Simulation summary

Formula  Space group  System  Theory  Remark  Result  experiment
TiV$_3$W$_4$  Pmmm, orthorhombic  -  r²SCAN  -  ρλ product along the least favorable axis 8.07 ×10⁻¹⁶ Ω m²  -
orthorhombic nickel copper boride Ni12CuB5  Immm  -  r²SCAN  -  width of the hyperbolic region 0.00 eV; average imaginary part of the interband relative permittivity (800–2500 nm) 63  -
Y$_3$RhPd$_2$Sn$_3$  P$\bar{6}$2m, hexagonal  119Sn nuclear gamma resonance (NGR) spectrum  r²SCAN  -  isomer shift at Sn nuclei (CaSnO$_3$ or SnO$_2$ standard) 1.67 mm/s; Sn quadrupole splitting 0.40 mm/s; electric field gradient V$_{zz}$ at Sn -4.85 ×10²¹ V/m²; EFG asymmetry parameter η at the Sn site 0.07  -
Ra$_3$Sc$_2$UO$_9$  P$\bar{3}$m1, trigonal  -  r²SCAN  -  ⟨V$_{Bader}$⟩(Ra) 25.2 Å3; ⟨V$_{Bader}$⟩(Sc) 8.6 Å3; ⟨V$_{Bader}$⟩(U) 13.7 Å3; ⟨V$_{Bader}$⟩(O) 13.9 Å3  -
InBiPo  Pnma  -  r²SCAN+rVV10  -  electric field gradient V$_{zz}$ at In -11.6 ×10²¹ V/m²; EFG asymmetry parameter η at the In site 0.05; magnitude of e²qQ/h at the In site 217 MHz; frequency of the uppermost In NQR line 36.2 MHz; electric field gradient V$_{zz}$ at Bi -15.5 ×10²¹ V/m²; EFG asymmetry parameter η at the Bi site 0.07  -
Ca$_2$PdSn  Amm2, orthorhombic  -  r²SCAN  metallic, and in good metals electrons carry most of the heat  bulk-to-shear modulus ratio 3.30; longitudinal acoustic velocity 3.47 km/s; sound velocity v$_T$ (shear mode) 1.61 km/s; average sound velocity 1.82 km/s; T$_D$ 179 K; κ$_{ph}$,min 0.41 W m-1 K-1  -
LaCu$_4$Ag$_8$  I4/mmm, tetragonal  -  r²SCAN  -  electric field gradient V$_{zz}$ at La -1.39 ×10²¹ V/m²; EFG asymmetry parameter η at the La site 0.00; magnitude of e²qQ/h at the La site 6.91 MHz; frequency of the uppermost La NQR line 1.48 MHz; electric field gradient V$_{zz}$ at Cu 2.92 ×10²¹ V/m²; EFG asymmetry parameter η at the Cu site 0.79  -
La$_2$IrPtZn$_4$  Amm2, orthorhombic  193Ir nuclear gamma resonance (NGR) spectrum  r²SCAN  -  Ir isomer shift relative to Ir metal 1.17 mm/s  -
LaIr4Ge6  I-42m  -  r²SCAN  -  G-modulus 67.6 GPa; elastic modulus (E) 178 GPa; Poisson ratio (ν) 0.32; density 11.2 g/cm3; modulus of hydrostatic compression 161 GPa; elastic anisotropy (universal index) 1.6  -
B2 TiRu  Pm$\bar{3}$m, cubic  -  r²SCAN  -  real dielectric function ε$_1$(633 nm) 29; imaginary part of the dielectric constant at a wavelength of 633 nm 37  -
Ce2Sb  I4/mmm  -  r²SCAN+rVV10  -  orbital-resolved DOS at E$_F$ for Ce 5d (eV⁻¹ per Ce atom) 0.81; orbital-resolved DOS at E$_F$ for Ce 4f (eV⁻¹ per Ce atom) 0.99; orbital-resolved DOS at E$_F$ for Sb 5s (eV⁻¹ per Sb atom) 0.007; orbital-resolved DOS at E$_F$ for Sb 5p (eV⁻¹ per Sb atom) 0.089  -
Na$_6$Si$_2$Se$_7$  C2/c, monoclinic  -  r²SCAN+rVV10  -  electron density-of-states effective mass 0.30 m_e; N$_C$ (300 K) 4e+18 cm⁻³; energy separation between the two lowest conduction bands 0.38 eV; hole mass 4.6 m_e; valence band DOS mass 6.5 m_e; effective DOS N$_v$ (T = 300 K) 4.1e+20 cm⁻³  -
HoPd2Si2  I4/mmm  -  r²SCAN  -  Drude plasma frequency 5.63 eV; √⟨v_F²⟩ 7.02 ×10⁵ m/s; ρ$_{0λ}$ product 11.1 ×10⁻¹⁶ Ω m²; minimum plasma frequency 4.79 eV; ħω_p (max) 7.00 eV; best-axis ρλ 7.60 ×10⁻¹⁶ Ω m²  -
TiNb$_3$O$_6$  R$\bar{3}$, rhombohedral  -  r²SCAN+U  -  energy spacing of the two uppermost valence bands 0.35 eV  -
WFe2  Fd-3m  -  r²SCAN  -  cell volume per atom 12.8 Å³ per atom  -
Na5YW4O16  I41/a  -  r²SCAN shifted to the HSE06 gap  -  static refractive index n(0) 1.83; optical dielectric constant 3.37; n(589 nm) 1.87; long-wavelength Δn 0.004; birefringence at 589 nm 0.004; Abbe coefficient 39  -
NaCuHg2F8  Cmmm  -  r²SCAN shifted to the HSE06 gap  -  refractive index n along [100] at λ = 589 nm 2.06; index of refraction along b at a wavelength of 589 nm 2.01; RI at 589 nm (along c) 1.89  -
KCmTe2  R-3m  -  r²SCAN+rVV10  -  hole effective mass m$_h$* in the (001) plane 0.44 m_e; hole effective mass along c 2.6 m_e  -
Cr$_3$GaC  Cmcm, orthorhombic  -  r²SCAN  -  density 6.66 g/cm3  -
Sr5Rh2Ag  I4/mcm  -  r²SCAN  -  Drude plasma frequency 2.18 eV; √⟨v_F²⟩ 2.89 ×10⁵ m/s; ρ$_{0λ}$ product 32.0 ×10⁻¹⁶ Ω m²; minimum plasma frequency 2.11 eV; ħω_p (max) 2.33 eV; best-axis ρλ 27.4 ×10⁻¹⁶ Ω m²  -
LaMn$_2$Pt$_3$  P6/mmm, hexagonal  -  r²SCAN  -  La magnetic moment -0.11 μB; Mn magnetic moment 3.91 μB; Pt magnetic moment 0.25 μB  -
La$_{10}$In$_3$Te$_3$  P$\bar{6}$2m, hexagonal  -  r²SCAN  -  orbital-resolved DOS at E$_F$ for La 5d (eV⁻¹ per La atom) 0.94; orbital-resolved DOS at E$_F$ for La 4f (eV⁻¹ per La atom) 0.087; orbital-resolved DOS at E$_F$ for In 5s (eV⁻¹ per In atom) 0.012; orbital-resolved DOS at E$_F$ for In 5p (eV⁻¹ per In atom) 0.56; orbital-resolved DOS at E$_F$ for Te 5s (eV⁻¹ per Te atom) 0.011; orbital-resolved DOS at E$_F$ for Te 5p (eV⁻¹ per Te atom) 0.053  -
Tl3Sr2PaTe6  C2/m  -  r²SCAN+rVV10 shifted to the HSE06 gap  -  computed E$_{onset}$ − E$_g$ 0.64 eV; threshold energy for direct absorption of 10 per micrometer 2.50 eV; direct-transition absorption coefficient α(589 nm) 0.27 per μm; ideal solar cell efficiency for a 0.5 μm thick absorber with direct absorption only 13.1 %  -
Zr2CoGa8  P4/mmm  -  r²SCAN  -  lightness (L*) 79; CIE 1976 a* coordinate 0.00; CIELAB yellow-blue coordinate b* 3; CIELAB chroma 3  -
MgPdCuSi  F$\bar{4}$3m, cubic  -  r²SCAN  -  ε$_2$^inter(3 eV) 14; ε$_2$^inter(5 eV) 6.1  -
NaRhF4  P21/c  -  r²SCAN  -  m* of holes at 13° from the c-axis 9.2 m_e; b-axis hole mass m$_h$,b 9.3 m_e; hole mass 13° off the bc-plane normal 15 m_e  -
Y$_2$Ni$_3$Ge$_4$  Cmce, orthorhombic  -  r²SCAN  -  ρλ product along the least favorable axis 19.7 ×10⁻¹⁶ Ω m²  -
Y6P5S  C2/m  -  r²SCAN  -  orbital-resolved DOS at E$_F$ for Y 4d (eV⁻¹ per Y atom) 0.25; orbital-resolved DOS at E$_F$ for P 3p (eV⁻¹ per P atom) 0.055; orbital-resolved DOS at E$_F$ for S 3p (eV⁻¹ per S atom) 0.036  -
Mo$_3$B$_2$  Immm, orthorhombic  -  r²SCAN  elastically unstable  density 8.88 g/cm3  Mo3B2 (tetragonal, P4/mbm): density 9.07 g/cm³ (theoretical density from lattice)
Ca$_4$In$_2$Al  R$\bar{3}$m, rhombohedral  -  r²SCAN  -  electronic DOS at the Fermi energy 0.35 per eV per atom  -
Ba$_2$Fe$_2$Ge$_2$N  C2/m, monoclinic  -  r²SCAN  metallic, and in good metals electrons carry most of the heat  bulk-to-shear modulus ratio 1.60; longitudinal acoustic velocity 3.93 km/s; sound velocity v$_T$ (shear mode) 2.29 km/s; average sound velocity 2.54 km/s; T$_D$ 269 K; κ$_{ph}$,min 0.60 W m-1 K-1  -
C$_{18}$H$_{10}$Cl$_2$N$_2$O  P$\bar{1}$, triclinic  -  r²SCAN+rVV10 shifted to the HSE06 gap  -  principal refractive index at 589 nm (38° from b) 1.70; n at 589 nm along the indicatrix axis 25° from the crystallographic c axis 1.94; refractive index at 589 nm in a direction 33° from the a axis 1.94  -